First-principles data

When calcium lanthanum niobium oxide (Ca2LaNbO6) [#146] (element: O, temperature: 1200, vacancies: 2) is calculated with PET-MAD, by classical dynamics, the Ea for O diffusion (2% O-site vacancies, uMLIP-MD) is 0.64 eV.